Compound	Symmetry	System	Theory	Remark	Result
H interstitial near the Al2O3–Si(001) interface	-	6.3 Å into the amorphous Al2O3 from interface 1, the upper (001) face of Si against Al2O3, bonded to 1 O at charge +1, bonded to 2 Al at charge -1	TASK	one site in one model; includes a wider rearrangement of the stack; not converged with the cell's size; its depth differs with its charge; the same calculation in HSE06 missed its lab check	thermodynamic transition level ε(+1/-1) relative to the Si valence band maximum 0.83 eV
amorphous 1:3:6 indium-gallium-zinc oxide	-	O atom (bonded to 3 Zn; 3.77 Å from the defect) at an O vacancy (charge 0; the missing O was bonded to 1 Ga and 3 Zn; nearest metals Ga at 1.6 Å, Zn at 1.6 Å, Zn at 2.1 Å, Zn at 2.4 Å and Ga at 3.4 Å)	r²SCAN	such values missed their lab check; a learned potential made the glass	¹⁷O C_Q 2.35 MHz; electric field gradient asymmetry parameter 0.42
amorphous In-Zn oxide (In:Zn = 2:1)	-	O atom (bonded to 2 In and 2 Zn; 3.59 Å from the defect) at an O vacancy (charge +2; the missing O was bonded to 3 In and 1 Zn; nearest metals In at 2.3 Å, In at 2.5 Å, In at 2.6 Å, In at 2.8 Å and Zn at 2.9 Å)	r²SCAN	not checked against measurements; a learned potential made the glass; includes a lasting rearrangement of the glass; without the cell's charged background, about 0.2 eV higher per unit of positive charge; with the core hole its sign may differ	O 1s XPS binding energy shift (initial-state approximation) referenced to the mean of all O sites in the defect-free film 0.00 eV; O 1s binding energy shift without final-state effects, relative to the same atom in the absence of the defect -0.52 eV
N on O's site with added H near the interface of amorphous SiO2 on β-Ga2O3(-201)	-	3.1 Å into the β-Ga2O3 from interface 1	HSE06	one site in one model; the passivant doesn't stay bonded at the defect; this method missed its lab check	A_iso(14N) of the atom with the highest spin population, q = +1 32.0 MHz
surface step SiH3CH3(ads) → CH3(ads) + SiH3(ads) on Ni/Si-terminated NiSi(111) with a preadsorbed PF3 coverage of 2.6 nm⁻²	-	1.16 nm² cell	rev-vdW-DF2	this method missed its lab check on clean surfaces' barriers	activation energy (Ea) relative to the adsorbed reactant state 1.50 eV; reverse barrier referenced to the products adsorbed separately 2.79 eV; transition-state level on the energy profile, with the gas-phase reactant as zero 1.11 eV
unsupported (110) slab of rutile SnO2 (space group P42/mnm) containing 6 cation layers	-	2×1 cell, bare	r2SCAN+rVV10	not checked against measurements	effective coordination number (ECoN) of cation layer 1, counted from the surface (average of the two surfaces) 5.3; effective coordination number (ECoN) of cation layer 2, counted from the surface (average of the two surfaces) 6.0; effective coordination number (ECoN) of cation layer 3, counted from the surface (average of the two surfaces) 6.0
molybdenum phosphide	No. 187	freestanding 1.21-nm-diameter nanowire oriented along the [2-1-10] direction, 26 atoms per repeat, as Mo13P13	RPBE on rescaled r2SCAN geometries	functionals differ widely on its moments	maximum atomic magnetic moment 0.74 Bohr magnetons; lowest signed atom-resolved magnetic moment (positive along the largest moment) -0.03 Bohr magnetons; sum of local magnetic moments per 26-atom cell 2.93 Bohr magnetons
monoclinic ZrO2	P21/c	Pt on Zr's site, net spin 2 μB at charge +2 and 1 μB at charge +1	HISS	the same atoms are lower as another defect; the host itself traps this carrier about as well; this method missed its lab check	(+2/+1) CTL above the VBM 0.58 eV; (+2/+1) CTL below the CBM 5.55 eV
a-Ga-Zn-O (cation ratio Ga:Zn = 5:1)	-	mean spectrum of 8 random O atoms, defect-free, quenched sample 7, 1 eV broadening, energy scale calibrated to ZnO's measured peak	LAK with a full core hole on r2SCAN geometries	not checked against measurements; a learned potential made the glass	σ_peak (O K-edge absorption, 1st of 2 peaks) 0.89 Mb; absolute height of the 2nd of 2 peaks in the oxygen K-edge absorption spectrum 0.87 Mb
sphalerite-type cadmium telluride	-	Si_i center	r2SCAN+rVV10	-	silicon Bader net charge at a total defect charge of +2 0.46 e; silicon Bader net charge at a total defect charge of 0 0.22 e
ScAl	No. 221	Mg_Al center	optB86b-vdW on r2SCAN geometries	not checked against measurements	dissolution energy of Mg with elemental bulk Mg and Al as reference states 0.58 eV
the reaction SiI2* → SiI* + I* on Mo/Si-terminated tetragonal MoSi2(110)	-	-	rev-vdW-DF2	this method missed its lab check; the saddle has no imaginary mode on a rigid slab	activation energy (Ea) relative to the adsorbed reactant state 0.01 eV; transition-state level on the energy profile, with the gas-phase reactant as zero -3.37 eV
C_O-H complex near the a-Al2O3/a-InGa3Zn2O8 interface	-	1.0 Å into the amorphous InGa3Zn2O8 from interface 1	TASK	one site in one model; one charge is only metastable; the passivant doesn't stay bonded at the defect; includes a wider rearrangement of the stack; an unsure charge correction; its depth differs with its charge; the same calculation in HSE06 missed its lab check	thermodynamic transition level ε(+7/+6) relative to the valence band maximum of amorphous InGa3Zn2O8 4.10 eV
reaction (CH3)2NNH2* → N(CH3)2* + NH2* on Ir(111) precovered with 3.1 acac per nm²	-	1.61 nm² cell, acac: acetylacetonate	optB88-vdW//rev-vdW-DF2	the same calculation in rev-vdW-DF2 missed its lab check on clean surfaces' barriers; the layer has a lower arrangement that the search missed; the layer rearranges into a higher form than its reference, and a lower one may exist; the search may have missed a lower arrangement of the layer; it binds differently on the clean surface; the clean surface's cell may differ in width	ΔETS relative to the clean surface (gas-phase reference for both) 1.52 eV
dangling bond on an As atom bonded to two Ga atoms and one In atom close to the In0.5Ga0.5As(110)/Al2O3 interface	-	1.0 Å into the In0.5Ga0.5As from interface 1, the upper (110) face of In0.5Ga0.5As against Al2O3, total charge 0, reaction: As• + H2O → As-OH + H	r²SCAN	one path at one site in one model; the released atom ends up bonded, not free; an end point may not be fully relaxed; the path dips below its start; not checked against measurements	energy change of the reaction (products minus reactants) 1.12 eV
hafnium oxide	No. 29	polar orthorhombic structure, axes b < c < a, in tension along [100], other stresses relaxed	r²SCAN	this method missed its lab check; the functionals may not fail in the same way	ideal tensile strength σ_ideal at the first Cauchy stress maximum 11.0 GPa; normalised ideal strength σid/E 0.032
Cu	Fm-3m	ordered alloy with Ni on 1 of 16 Cu sites, neutral Cu15Ni cell of symmetry Im-3m, in tension along [110], other stresses relaxed	r²SCAN	-	volume change at 10% tensile strain 1.6 %
Ga7AlAs8	F-43m	Si on As's site, an ordered alloy, on the 16e site with 4 Ga neighbours at a mean 2.46 Å	DD-RSH-CAM	this method missed its lab check	q_max (stable charge states) 0.00 e; lowest stable defect charge state -1 e
H/Si0.5Ge0.5(100)-(2×1) (1 H per dimer atom) + HCl (2.4 nm⁻²)	-	recoil ejection of Cl from the surface, kick along the outward normal to the Cl atom, which has 1 Cl-Si bond to the surface and is outermost, 1.22 nm² cell at 0 K, one trajectory after a recoil of 4.203 eV	r2SCAN molecular dynamics	-	Cl3Si desorption angle, measured from the normal as it comes clear 39 degrees; in-plane centre-of-mass kinetic energy of the Cl3Si group as it comes free 0.10 eV; rotation-vibration kinetic energy of the Cl3Si fragment as it breaks free of the surface 0.68 eV; slab kinetic energy as Cl3Si clears the surface 0.18 eV; max atomic displacement (slab atoms, at the time of Cl3Si escape) 0.17 Å
ordered Ga0.5Al0.5Sb	No. 115	Er_Al center, an ordered alloy	DD-RSH-CAM	-	d_min(Er–Sb), q = 0 2.91 Å; magnitude of the Er displacement from its lattice site for defect charge 0 0.03 Å
Al/Cu-terminated θ-CuAl2(101) slab with adsorbed NH	-	1.41 nm² cell	r2SCAN+rVV10//rev-vdW-DF2	not checked against measurements	mean formation energy per adsorbate at 0.7 per nm², against NH3(g) and H2(g) -0.66 eV; mean formation energy per adsorbate at 4.3 per nm², against NH3(g) and H2(g) -0.96 eV; mean formation energy per adsorbate at 6.4 per nm², against NH3(g) and H2(g) -0.88 eV; mean formation energy per adsorbate at 8.5 per nm², against NH3(g) and H2(g) -0.84 eV
gaseous SnHMe3	-	name: hydridotrimethyltin	binary-encounter-Bethe (BEB) theory on G0W0 levels//ωB97X-D3(BJ)	not checked against measurements	electron energy at the peak of the ionisation cross section 66 eV
molybdenum	No. 229	B-C interstitial pair, 108-site supercell, 3.67 Å apart, sharing 1 host neighbour, B beside 6 Mo, C beside 6 Mo	RPBE on rescaled r2SCAN geometries	not checked against measurements; the interaction reaches far, so further shells and periodic images may matter	pair binding energy (positive when binding is favorable) 0.316 eV
O/Ag(100) with 9.0 O atoms nm⁻² adsorbed on the originally clean surface	-	1.33 nm² cell	RPBE//r2SCAN+rVV10	a rebuilt layer, which a real surface needn't reach; r2SCAN+rVV10 missed its lab check on level shifts	work function (WF) 5.12 eV; ΔΦ relative to the unmodified surface 1.07 eV